DFT results

## bare Mo(110), reaction Mo(cht)(CO)3 → Mo(cht)(CO)2* + CO* (Mo(cht)(CO)3 = tricarbonyl(cycloheptatriene)molybdenum) at a full inhibitor layer of bis(dimethylamino)dimethylsilane (bound by SiMe2(NMe2)2 → SiC6H17N2* + ½ H2; 2.0 per nm²), 1.54 nm² cell
optB88-vdW//r2SCAN+rVV10 results
remark: not checked against measurements; the inhibitors move aside, over an unknown barrier
adsorbed-product state energy with respect to the isolated reactants: -2.65 eV

## reaction Ru(C6H6)(tmm)* → Ru(C6H6)* + tmm* on Ru(0001), tmm: trimethylenemethane
r2SCAN+rVV10//rev-vdW-DF2 results
remark: this method puts whole depositions too far uphill
reaction energy E_rxn, non-interacting separate adsorbates: -2.92 eV

## a-SiO2 slab with 4.1 surface OH per nm², reaction O-[C4H12NSi]* + HfCp(NMe2)3 → O-Hf(C5H5)(NMe2)2* + [C4H12NSi]NMe2 (HfCp(NMe2)3 = (cyclopentadienyl)tris(dimethylamido)hafnium) at a full inhibitor layer of bis(dimethylamino)dimethylsilane (bound by SiMe2(NMe2)2 + H* → SiC4H12N* + C2H7N; 2.1 per nm²), 1.45 nm² cell
r2SCAN+rVV10 results
remark: not checked against measurements; one patch of a glass that a learned potential made; the slab has a lower form
adsorbed-product state energy with respect to the isolated reactants: 0.60 eV
overall reaction energy, separated reactants to separated products: -0.39 eV